DFT results

Within DFT-LDA, tetragonal Ga₇As₆Sb (No. 119) (remark: doubtful: it includes the strain energy of another functional's geometry) is found to have a formation energy of -0.29 eV atom⁻¹. Within r2SCAN meta-GGA, rhombohedral Ga₅In₂Sb₇ (No. 160) is found to have a lowest zone-centre optic mode frequency (negative when imaginary) of 24.55 cm-1, a lattice thermal conductivity at 300 K, averaged over x, y and z of 13.54 W/m-K, a 300 K lattice thermal conductivity (LTC) transverse to the c axis of 15.11 W/m-K, a lattice thermal conductivity κ_L along c at 300 K of 10.38 W/m-K and an average lattice thermal conductivity of the isotopically pure crystal at 300 K of 13.71 W/m-K. trigonal Zn₂BeS₃ (No. 156) (at a pressure of 1 GPa) was studied in PBEsol+U+D3(BJ)-ATM (remark: without LO-TO splitting), where its maximum zone-center phonon frequency (no LO-TO splitting) equals 608 cm-1. Ag2ZnSiSSe3 (Cm) was studied in r2SCAN meta-GGA, where its density equals 5.168 g/cm^3, its mean nearest-neighbour (NN) spacing equals 2.325 Å, its length of lattice vector a equals 7.693 Å, its unit cell dimension b equals 7.801 Å, its c lattice constant equals 7.275 Å and its angle β between the conventional lattice vectors a and c equals 121.7 degrees. Within DFT (PBEsol), cubic PtRuHfMg (No. 216) (remark: without LO-TO splitting) is found to have a maximum zone-center phonon frequency (no LO-TO splitting) of 302 cm-1. Within SevenNet-l3i5 (machine-learned potential), tetragonal ZnK₂GeO₄ (No. 82) is found to have a formation energy of -1.71 eV atom⁻¹. CsPtH2 (Cmcm) (on the lattice of FrPtH2) was studied in r2SCAN meta-GGA, where its mean nearest-neighbour (NN) spacing equals 2.085 Å and its average Cs-site bond length (8 nearest neighbors) equals 3.343 Å. LaIn3Cu4O8 (R-3m) was studied in HSE06 hybrid DFT, where its calculated band gap equals 2.12 eV.